First-principles data

DFT (r2SCAN) predicts that the (101) surface of AgAu (P4/mmm) (14.1 Å film) (remark: doubtful: it includes the strain energy of another functional's geometry) has a surface energy of 0.9 J/m2.

PET-OMat-S+D3(BJ) (machine-learned potential) predicts that a (010) slab of orthorhombic MgSiN2 (thickness t = 9.7 Å) has a surface energy of 2.4 J/m2.